Calculated properties

r2SCAN gives the (121) facet of WRe2Fe2CoP3 in #62 a work function of 4.50 eV.
r2SCAN gives the (10-17) facet of Hf2Zr5B4N4 in #166 a work function of 3.26 eV.
r²SCAN+rVV10 gives the (10-17) facet of Pb2BiTe4 in #166 a work function of 4.25 eV.
r2SCAN predicts that the (102) facet of Zr6RuO in #2 has a work function of 3.56 eV.
PBEsol predicts that the (102) facet of BaSrScGaSnO3 in #129 has a work function of 2.37 eV.
r2SCAN predicts that the (111) facet of Hf2Se3 in #70 has a work function of 4.43 eV.
r2SCAN gives the (110) facet of FeNiP in #62 a work function of 4.77 eV.
r2SCAN predicts that the (01-11) facet of Ni2Ga2Ge in #164 (no spin) has a work function of 4.29 eV.
r2SCAN gives the (0001) facet of TaPt2 in #164 a work function of 5.90 eV.
r²SCAN+rVV10 predicts that the (0001) surface of K2La2Se3 in R-3m has a work function of 2.78 eV.
r²SCAN+rVV10 predicts that the (221) surface of RhCuGa2 in Cmme has a work function of 4.64 eV.
r2SCAN gives the (112) facet of YPt5Al in #123 a work function of 4.72 eV.
RPBE predicts that the (0001) surface of Ni2Pt7 in P-31m has a work function of 5.31 eV.
r²SCAN+rVV10 gives the (01-15) surface of α-Hg in R-3m a work function of 4.29 eV. In the lab, Hg (solid, R-3m) shows a work function of 4.43 eV (polycrystal, 173 K).
r2SCAN gives the (211) facet of antiperovskite La3InN in #221 a work function of 2.53 eV.
r2SCAN gives the (131) facet of ScZr5N6 in #12 a work function of 2.02 eV.